{"formula": "Co7Cu", "sg": "R-3m", "xc": "DFT-r2SCAN", "a [Å]": 2.480, "cell parameter along the c axis [Å]": 49.06}
{"formula": "YbAu3(100) surface", "sg": "Pmmn", "case": "7.4 Å thick film", "xc": "BEEF-vdW", "vacuum work function [eV]": 4.3}
{"formula": "FeGa5", "sg": "I4/mcm", "case": "In substituting for Ga (2-fold site), 1 in 20", "xc": "DFT-PBEsol", "remark": "doubtful", "per-atom volume change ΔV/V0 [%]": 2.408}
{"formula": "ZnV2O6", "sg": "Amm2", "case": "neutral Zn-on-V antisite (7-fold site), 36-atom cell", "xc": "DFT-PBEsol", "remark": "doubtful: the moment doesn't fit the electron count, so bands are partly filled on this k-mesh", "net spin magnetization integrated over the cell [μ_B]": 2.752, "maximum spin magnetic moment on a single atom [μ_B]": 1.285}